Computed values

| Compound | Space group | Functional | Result | measured |
|---|---|---|---|---|
| Ti₃Ta₂Sb | P4/mmm, tetragonal | r2SCAN meta-GGA | volumetric mass density 9.69 g/cm³; cohesive energy 5.61 eV atom⁻¹; density of states at the Fermi energy 1.038 per eV per atom | - |
| SbAsS3 | Pna21 | r2SCAN+D4 | volumetric mass density 3.59 g/cm³ | SbAsS3 (getchellite, P21/c): density 3.92 g/cm³ (measured specific gravity) |